Calculated properties

crystal; space group; case; method; remark; result
monoclinic zirconium dioxide; P2₁/c, monoclinic; technetium-on-zirconium substitution, charge -3, spin 1, about C1 symmetry, nucleus: O with 1 Tc at 1.98 Å and 2 Zr at 1.99 to 2.11 Å, 1.98 Å from the atom with the most spin; r2SCAN on HSE06 geometries; "this charge is never the stable one; the ground state is unsure; in a test radical the isotropic part was over 25% off the all-electron value"; "isotropic ¹⁷O HFCC -6.82 MHz; ¹⁷O dipolar hyperfine coupling T (A∥ = a_iso + 2T) 3.45 MHz"
α-Al2O3; R-3c; Nb on Al's site, charge 0, spin 1, about C3 symmetry, nucleus: O with 3 Al at 1.82 to 1.97 Å and 1 Nb at 2.04 Å, 2.04 Å from the atom with the most spin, mean of 3 alike; DD-PBE0 on HSE06 geometries; -; "isotropic ¹⁷O HFCC 1.30 MHz; ¹⁷O dipolar hyperfine coupling T (A∥ = a_iso + 2T) 2.07 MHz; ¹⁷O NQCC 1.98 MHz; local spin population from Voronoi analysis 0.085 electrons"
monoclinic hafnia; P2₁/c, monoclinic; fluorine-on-oxygen substitution complexed with a scandium-on-hafnium substitution, charge -1, spin 1/2, on the O site with 3 Hf at a mean 2.08 Å, about C1 symmetry, nucleus: O with 4 Hf at 2.12 to 2.28 Å, 2.13 Å from the atom with the most spin; r2SCAN on HSE06 geometries; in a test radical the isotropic part was over 25% off the all-electron value; "isotropic ¹⁷O HFCC -9.52 MHz; ¹⁷O dipolar hyperfine coupling T (A∥ = a_iso + 2T) -6.87 MHz"
HZO (HfZrO₄); Pc, monoclinic; scandium-on-hafnium substitution complexed with an yttrium-on-hafnium substitution, polar orthorhombic phase, Hf and Zr in alternate (001) planes, charge -1, spin 1/2, about C1 symmetry, nucleus: O with 2 Zr at 2.05 to 2.17 Å and 1 Hf at 2.16 Å, 2.82 Å from the atom with the most spin; PBEsol on HSE06 geometries; this charge is never the stable one; "isotropic ¹⁷O HFCC -3.15 MHz; ¹⁷O dipolar hyperfine coupling T (A∥ = a_iso + 2T) -3.04 MHz; ¹⁷O NQCC 1.70 MHz; local spin population from Voronoi analysis 0.018 electrons"